Computed values

According to DFT-r2SCAN, CaMnIn4S8 [R3m] has a calculated E_gap of 0.0 eV.